DFT results

triclinic Ni2BC (space group P-1, no. 2); DFT (r2SCAN); density: 6.928 g/cm³; mean distance to the nearest neighbour: 1.778 Å
tetragonal MoRu8 (space group I4/mmm, no. 139); DFT (r2SCAN); density: 12.06 g/cm³; mean distance to the nearest neighbour: 2.675 Å; lattice constant a: 8.090 Å; lattice constant c: 3.805 Å; mean distance from the Mo site to its 12 nearest neighbours: 2.708 Å
ZnRhCo2C (space group P4/mmm); DFT (PBEsol); density: 9.073 g/cm³; mean distance to the nearest neighbour: 2.034 Å; lattice constant a: 3.709 Å; lattice constant c: 3.968 Å; mean distance from the Zn site to its 12 nearest neighbours: 2.684 Å
Au2ZnSnS4 (space group I-42m); DFT (r2SCAN); density: 6.499 g/cm³; mean distance to the nearest neighbour: 2.404 Å; lattice constant a: 5.536 Å; mean distance from the Au site to its 4 nearest neighbours: 2.498 Å
orthorhombic MnAu2Al (space group Pmmm, no. 47); DFT (PBEsol); density: 12.63 g/cm³; mean distance to the nearest neighbour: 2.726 Å; lattice constant a: 3.393 Å; lattice constant b: 4.268 Å; lattice constant c: 4.319 Å; mean distance from the Al site to its 12 nearest neighbours: 2.836 Å
rhombohedral B2AsSb (space group R3m, no. 160); DFT (r2SCAN); density: 5.700 g/cm³; mean distance to the nearest neighbour: 2.130 Å; lattice constant a: 3.556 Å; lattice constant c: 34.84 Å; mean distance from the As site to its 4 nearest neighbours: 2.135 Å
CS2 (space group Pnma); r²SCAN+D3(BJ); density: 1.623 g/cm³; mean distance to the nearest neighbour: 1.552 Å; lattice constant b: 6.523 Å; lattice constant c: 5.685 Å; mean distance from the S site to its first shell of neighbours: 1.552 Å [expt.: CS2 (Cmce): density 1.554 g/cm³]
tetragonal CuSiP2 (space group I-42d, no. 122); DFT (r2SCAN); density: 3.597 g/cm³; mean distance to the nearest neighbour: 2.256 Å; lattice constant a: 5.259 Å; lattice constant c: 10.26 Å; mean distance from the Cu site to its 4 nearest neighbours: 2.254 Å
monoclinic SrCaP4 (space group C2, no. 5); DFT (r2SCAN); density: 3.101 g/cm³; mean distance to the nearest neighbour: 2.437 Å; lattice constant a: 6.740 Å; lattice constant b: 5.487 Å; lattice constant c: 7.606 Å; β of the conventional cell: 106.7 °
monoclinic ZrSc5Ru8In2 (space group P2/m, no. 10); DFT (r2SCAN); density: 8.560 g/cm³; mean distance to the nearest neighbour: 2.742 Å; lattice constant a: 7.822 Å; lattice constant b: 4.537 Å; lattice constant c: 7.858 Å; β of the conventional cell: 109.6 °
cubic Mg4Ta4FeRu3Ni4 (space group P-43m, no. 215); DFT (r2SCAN); density: 10.28 g/cm³; mean distance to the nearest neighbour: 2.630 Å; lattice constant a: 6.114 Å; mean distance from the Ta site to its 14 nearest neighbours: 2.823 Å
trigonal Ge3Pb4C5 (space group P3m1, no. 156); DFT (r2SCAN); density: 8.533 g/cm³; mean distance to the nearest neighbour: 2.155 Å; lattice constant a: 3.128 Å; lattice constant c: 25.42 Å; mean distance from the Pb site to its first shell of neighbours: 2.813 Å
CBrN (space group Imm2); r²SCAN+D3(BJ); density: 2.431 g/cm³; mean distance to the nearest neighbour: 1.365 Å; lattice constant a: 3.994 Å; lattice constant b: 6.345 Å; lattice constant c: 5.710 Å; mean distance from the Br site to its first shell of neighbours: 1.781 Å [expt.: CBrN (Pmmn): density 2.015 g/cm³ (293 K)]
trigonal HfPt2S6 (space group P-31m, no. 162); r²SCAN+D3(BJ); density: 6.770 g/cm³; mean distance to the nearest neighbour: 2.416 Å; lattice constant a: 6.050 Å; lattice constant c: 5.888 Å; mean distance from the Pt site to its 6 nearest neighbours: 2.401 Å
orthorhombic Ag3Cu (space group Pmmn, no. 59); DFT (r2SCAN); density: 10.09 g/cm³; mean distance to the nearest neighbour: 2.776 Å; lattice constant a: 4.610 Å; lattice constant b: 5.682 Å; lattice constant c: 4.862 Å; mean distance from the Ag site to its 12 nearest neighbours: 2.826 Å
orthorhombic Zr3ZnP (space group Cmcm, no. 63); DFT (PBEsol); density: 6.405 g/cm³; mean distance to the nearest neighbour: 2.574 Å; lattice constant a: 3.914 Å; lattice constant b: 10.25 Å; lattice constant c: 9.564 Å; mean distance from the Zn site to its 8 nearest neighbours: 2.891 Å